Calculated properties

According to HISS, Ta on Ge's site in rutile GeO2 [P42/mnm] (net spin 0 μB at charge +1 and 1 μB at charge 0) has a ΔQ in the one-dimensional configuration coordinate diagram (+1/0) of 1.07 amu^½ Å and a ΔR_max between charge states +1 and 0 of 0.07 Å.
At the TASK level, the oxygen interstitial (O_i) in the vicinity of the bixbyite In₂O₃(001)–amorphous Al₂O₃ interface (2.7 Å into amorphous Al₂O₃ from interface 2, bonded to 1 Al + 1 In + 1 O at charge +2 and to 2 Al + 2 In at charge -2) (remark: one site in one model; a metastable level in HSE06; the glass itself may hold the carrier; not converged with the cell's size; its depth differs with its charge; the same calculation in HSE06 missed its lab check) shows a (+2/+1) charge-transition level measured from the valence-band top of bixbyite In₂O₃ of 0.70 eV.
At the level of a mean-field microkinetic model on rev-vdW-DF2 (worse than guessing on published processes), thermal ALD of MoSi2 on Si-terminated hexagonal MoSi2(10-11) from Mo(PF3)6, then SiH2I2 (doses: 10 Pa for 2 s then 100 Pa for 10 s, with 5 s purges) (remark: this model missed its lab check; saturation is unsure, as dense layers rebuild the surface; no growth of MoSi2; that may be false, as this functional puts deposition too far uphill) shows a net number of Mo atoms deposited per unit area per cycle at 400 °C of 0.00 atoms/nm² and a net number of Si atoms deposited per unit area per cycle at 400 °C of 0.00 atoms/nm².
According to DFT (r2SCAN), an O atom (bonded to 1 In, 1 Ga and 1 Zn; 3.16 Å from the defect) at an O vacancy holding two H (charge 0; as two H on metals; the missing O was bonded to 2 In, 1 Ga and 1 Zn; nearest metals In at 2.0 Å, Ga at 2.3 Å, Zn at 2.6 Å, In at 2.6 Å and Zn at 3.5 Å) in low-density a-InGaZnO₄ model with ρ = 4.75 g·cm⁻³ (remark: such values missed their lab check; a learned potential made the glass; includes a lasting rearrangement of the glass) has a ¹⁷O QCC (C_Q) of 6.22 MHz and a ηQ of 0.33.
According to r2SCAN+rVV10, an O atom (in a molecule with no bond to the surface; bonded to C; one of 6 alike) of intact adsorbed Mo(CO)6 on a-HfO₂ (6.7 OH/nm²) (adsorbed at a surface density of 0.84 × 10¹⁴ per cm²) (remark: one small patch, and a learned potential made the glass) has an O-C bond distance of 1.14 Å and a vertical offset Δz from the highest non-H atom of the pre-adsorption surface of -1.5 Å.
According to TASK on r2SCAN geometries, Cl-doped ZnSe (F-43m, 6.25% of Se sites substituted, 1.4×10²¹ cm⁻³) (periodic dopants in the neutral charge state, lattice vectors of the r2SCAN-relaxed undoped host, spin-orbit effects omitted) (remark: the same calculation in HSE06 missed its lab check; the sampled k-points may miss some valleys) has an EF − EV of 3.951 eV, an optical band gap widening of 1.276 eV, an optical effective mass of electrons m*_opt of 0.441 m0 and a Drude plasma frequency of 2.07 eV.
According to transition-state theory on r2SCAN+rVV10, the reaction Si-O + H2S → Si-SH + H-O of one molecule with one Si-O bond in amorphous SiO2 with one OH group to six Si (modelled as Si36O75H6) (at one 1.59 Å bond picked as typical, with the attacked Si bonded to 4 O, and the leaving O to 2 Si at an angle of 172° to the bond) (remark: not checked against measurements; the glass is a bond-switching model; the attacked bond doesn't fully break; no tunnelling or back reaction) has a log10(A/s⁻¹) at 900 °C (ZPE term included in A) of 12.0.
At the optB86b-vdW on r2SCAN geometries level, an interstitial molybdenum atom (Moᵢ) in Ta₄N₃ [No. 139] (ordered-vacancy NaCl-type structure) (remark: not checked against measurements) shows a Mo defect formation energy (reference: elemental bulk Mo) of 8.00 eV.